Simulation summary

| Crystal | Space group | System | Theory | Remark | Substitution energy [eV] |
|---|---|---|---|---|---|
| tetragonal silicon disulfide | - | copper-on-silicon substitution, on 1 of 8 sublattice sites | BLYP | doubtful: it includes the strain energy of another functional's geometry | 3.55 |
| Hg₄SiSe₆ | Cc, No. 9 | bismuth-on-silicon substitution, on 1 of 4 sublattice sites | HSE06 | doubtful: it includes the strain energy of another functional's geometry | 2.31 |
| Ti₂InN MAX phase | - | platinum-on-titanium substitution, on 1 of 16 sublattice sites | SevenNet-0 (machine-learned potential) | - | 2.86 |
| Pd₅CuIn₂ | Pbam, No. 55 | silver-on-copper substitution, on 1 of 4 sublattice sites | SG4 | doubtful: it includes the strain energy of another functional's geometry | 0.11 |
| Nb₂CSe₂ | - | silicon-on-carbon substitution in a sheet, on 1 of 9 sublattice sites | PBEsol | doubtful | 1.87 |
| RbUCuS₃ | Cmcm, No. 63 | phosphorus-on-sulfur substitution (5-fold site), on 1 of 18 sublattice sites | PBEsol | - | 1.55 |
| YFeGe | I4/mmm, No. 139 | lead-on-germanium substitution, on 1 of 10 sublattice sites | MACE-MPA-0 (machine-learned potential) | - | 1.59 |
| Sn₃PO₄F₃ | R3, No. 146 | silicon-on-phosphorus substitution, on 1 of 4 sublattice sites | PBEsol | - | 0.68 |
| Cs₃SbTe₃ | R3m, No. 160 | germanium-on-antimony substitution, on 1 of 4 sublattice sites | MACE-MPA-0+D3(BJ) (machine-learned potential) | - | 0.36 |
| D011 nickel trialuminide | - | silicon-on-nickel substitution, on 1 of 8 sublattice sites | r2SCAN | doubtful | 2.59 |
| TiPdSi | Pnma | Bi substituting for Ti, 1 in 8 | optB86b-vdW | doubtful: it includes the strain energy of another functional's geometry | 3.78 |
| hexagonal yttrium disilicide | - | indium-on-yttrium substitution, on 1 of 8 sublattice sites | r2SCAN+SOC | - | 3.82 |
| CoAuSn₆ | R3̄, No. 148 | nickel-on-cobalt substitution, on 1 of 4 sublattice sites | PBEsol | - | -0.53 |
| Ba₂PbB₆O₁₂ | R3̄, No. 148 | lanthanum-on-barium substitution, on 1 of 4 sublattice sites | MACE-MPA-0+D3(BJ) (machine-learned potential) | - | -1.14 |
| CaY₂Cu | P4/mmm, No. 123 | zinc-on-copper substitution, on 1 of 8 sublattice sites | PET-MAD-S 1.6 (machine-learned potential) | - | -0.32 |
| TiV | P4/nmm, No. 129 | hafnium-on-titanium substitution, on 1 of 16 sublattice sites | LDA | doubtful: it includes the strain energy of another functional's geometry | 0.15 |
| YNiSi | I4₁md, No. 109 | copper-on-nickel substitution, on 1 of 10 sublattice sites | HSE06 | - | 0.49 |
| beta-bismuth tetratitanate | - | indium-on-titanium substitution (site 2 of 2), on 1 of 8 sublattice sites | MS-PBEl | doubtful: it includes the strain energy of another functional's geometry | 6.95 |
| Ti5Mo3 | Pmm2 | Mn substituting for Ti (site 1 of 4), 1 in 20 | HSE06 | - | 1.96 |
| HfZr₂TiTe₈ | P2/m, No. 10 | bromine-on-tellurium substitution (next to 1 Ti and 2 Zr), on 1 of 16 sublattice sites | r2SCAN+D3(BJ) | - | -0.95 |
| TaSi₂ (tantalum disilicide) | P3₁12, No. 151 | iridium-on-silicon substitution, on 1 of 18 sublattice sites | PBEsol | - | 1.29 |
| ilmenite-type zinc metastannate | - | tantalum-on-zinc substitution, on 1 of 8 sublattice sites | r2SCAN | - | -0.69 |
| Ba₃LaTa₂O₉ | P3̄m1, No. 164 | antimony-on-tantalum substitution, on 1 of 6 sublattice sites | optB86b-vdW | doubtful: it includes the strain energy of another functional's geometry | 2.96 |
| V₇Pt | Im3̄m, No. 229 | aluminum-on-platinum substitution, on 1 of 4 sublattice sites | PET-OMat-S (machine-learned potential) | - | 1.10 |
| CuAlSSe | I2₁2₁2₁, No. 24 | gallium-on-aluminum substitution, on 1 of 8 sublattice sites | PET-OMAD-S (machine-learned potential) | - | 0.73 |
| CdP2 | Pna21 | Ti substituting for Cd, 1 in 8 | PBEsol | - | 0.42 |
| Hg₂Mo₂O₇ | P1̄, No. 2 | tantalum-on-molybdenum substitution (site 1 of 2), on 1 of 8 sublattice sites | r2SCAN | - | -1.02 |
| TiVWMn | F4̄3m, No. 216 | lithium-on-manganese substitution, on 1 of 8 sublattice sites | AM05 | doubtful: it includes the strain energy of another functional's geometry | 2.47 |
| Ba₃Ti₂PbO₉ | P3̄m1, No. 164 | chlorine-on-oxygen substitution (next to 2 Ti), on 1 of 18 sublattice sites | SOGGA | doubtful: it includes the strain energy of another functional's geometry | 2.41 |
| BeTe (beryllium telluride) | R3̄m, No. 166 | bismuth-on-tellurium substitution, on 1 of 26 sublattice sites | HSE06+D3(BJ) | doubtful: it includes the strain energy of another functional's geometry | 2.35 |
| BaAu₂Sn | R3̄m, No. 166 | copper-on-gold substitution, on 1 of 16 sublattice sites | r2SCAN+SOC | doubtful: it includes the strain energy of another functional's geometry | 0.59 |
| La₂Ni₂GeSi | P4mm, No. 99 | copper-on-silicon substitution, on 1 of 4 sublattice sites | PET-MAD-S 1.6 (machine-learned potential) | - | 1.65 |